First-principles data

[ωB97M-V/SMD//B3LYP-D4 with 12 explicit outer waters] aqueous [Sn(OH)2(H2O)4]²⁺, octahedral, singlet: mean total intrinsic atomic orbital (IAO) charge of the outer-shell waters = 0.67 e
[ωB97M-V/SMD//B3LYP-D4 with 12 explicit outer waters] [Co(OH)(H2O)5]⁺(aq), octahedral structure, 2S + 1 = 4: mean total intrinsic atomic orbital (IAO) charge of the outer-shell waters = 0.20 e
[ωB97M-V/SMD//B3LYP-D4 with 12 explicit outer waters] aqueous [VO(OH)3(H2O)]⁻, trigonal bipyramidal, doublet: mean total intrinsic atomic orbital (IAO) charge of the outer-shell waters = -0.32 e
[ωB97M-V/SMD//B3LYP-D4 with 12 explicit outer waters] [Se(OH)3]⁺(aq), trigonal-pyramidal coordination, total spin 0: mean total intrinsic atomic orbital (IAO) charge of the outer-shell waters = 0.46 e
[ωB97M-V/SMD//B3LYP-D4 with 12 explicit outer waters] [OsO4(OH)]- in aqueous media, trig. bipyramidal, 2S + 1 = 1: mean total intrinsic atomic orbital (IAO) charge of the outer-shell waters = -0.26 e
[ωB97M-V/SMD//B3LYP-D4 with 12 explicit outer waters] aqueous N2H6²⁺, singlet, protonated at amine N ×2; ligand, in any protonation state: hydrazine: mean total intrinsic atomic orbital (IAO) charge of the outer-shell waters = 0.50 e
[ωB97M-V/SMD//B3LYP-D4 with 12 explicit outer waters] aqueous [Fe(OH)3(H2O)3] complex, high-spin octahedral, S = 5/2: mean total intrinsic atomic orbital (IAO) charge of the outer-shell waters = -0.11 e
[ωB97M-V/SMD//B3LYP-D4 with 12 explicit outer waters] [VO(OH)(H2O)4]⁺(aq), octahedral, S = 1/2: mean total intrinsic atomic orbital (IAO) charge of the outer-shell waters = 0.35 e